Calculated properties

SiH4_ads + F_ads → SiH3_ads + HF_ads on the Si termination of hexagonal MoSi2(10-11) was studied in RPBE//rev-vdW-DF2, where its transition-state energy relative to the separately adsorbed reactants equals 1.75 eV.
the elementary step *MoO2Br2 + *SiH3 → *MoO2Br + *SiH3Br on the Mo(110) surface was studied in rev-vdW-DF2 (remark: this method missed its lab check; a much lower path may exist; only an estimate, as no saddle converged; further bonds break past the saddle), where its transition-state energy relative to the separately adsorbed reactants equals 4.68 eV.
Within RPBE//rev-vdW-DF2, the reaction cyclo[CCCH2CH2CHCHCH2CH]* + O* → cyclo[CCCH2CHCHCHCH2CH]* + OH* on Rh(211) is found to have a transition-state energy relative to the separately adsorbed reactants of 1.76 eV.
the surface reaction H2O(ads) + Cl(ads) → HCl(ads) + OH(ads) on Ni(111) was studied in r²SCAN+rVV10//rev-vdW-DF2 (remark: the same calculation in rev-vdW-DF2 missed its lab check), where its transition-state energy relative to the separately adsorbed reactants equals 1.28 eV.
the elementary reaction Ta(NH2)Cl3* + H* → Ta(NH2)Cl2* + HCl* on ε-TaN(10-11) with N termination was studied in r²SCAN+rVV10//rev-vdW-DF2 (remark: the same calculation in rev-vdW-DF2 missed its lab check; the saddle is mainly another motion than the bond's breaking; a reactant or product has no intact minimum), where its transition-state energy relative to the separately adsorbed reactants equals 3.31 eV.
Within optB88-vdW//rev-vdW-DF2, Al(CH3)3* + TiCl4* -> Al(CH3)3Cl* + TiCl3* on Al-terminated Al3Ti (110) (remark: the same calculation in rev-vdW-DF2 missed its lab check; further bonds break past the saddle) is found to have a transition-state energy relative to the separately adsorbed reactants of 1.34 eV.
Within optB88-vdW//rev-vdW-DF2, the surface reaction SiF_ads + H_ads → HF_ads + Si_ads on W(110) (remark: the same calculation in rev-vdW-DF2 missed its lab check; a lower path, on which other bonds change too, may exist) is found to have a transition-state energy relative to the separately adsorbed reactants of 2.63 eV.
Within rev-vdW-DF2, the reaction H2* + F* → HF* + H* on Si/Ti-terminated C54-TiSi2(131) (axes a < b < c) (remark: this method missed its lab check) is found to have a transition-state energy relative to the separately adsorbed reactants of 1.51 eV.
the reaction AlH3Br* + TiBr3* → TiHBr3* + AlH2Br* on Al-terminated γ-TiAl(110) was studied in optB88-vdW//rev-vdW-DF2 (remark: the same calculation in rev-vdW-DF2 missed its lab check; a bond is so stretched that an adsorbate may be little more than its pieces; further bonds break past the saddle), where its transition-state energy relative to the separately adsorbed reactants equals 0.13 eV.
the reaction iPr-amd* + CH3OH* → HiPr-amd* + CH3O* on Co(0001) (HiPr-amd: N,N'-diisopropylacetamidine, iPr-amd: N,N'-diisopropylacetamidinate) was studied in RPBE//rev-vdW-DF2, where its transition-state energy relative to the separately adsorbed reactants equals 0.82 eV.
the reaction Ru(Cp)* + O* → Ru* + cyclo[CH(O)CHCHCHCH]* on Ru(10-11) was studied in rev-vdW-DF2 (remark: this method missed its lab check; the path may rise further; a lower path, on which other bonds change too, may exist; only an estimate, as no saddle converged), where its transition-state energy relative to the separately adsorbed reactants equals 2.49 eV.
the surface reaction Ir(CH2CHCH2)(ads) + H(ads) → Ir(ads) + CH3CHCH2(ads) on Ir(211) was studied in r²SCAN+rVV10//rev-vdW-DF2 (remark: the same calculation in rev-vdW-DF2 missed its lab check; only an estimate, as no saddle converged), where its transition-state energy relative to the separately adsorbed reactants equals 1.07 eV.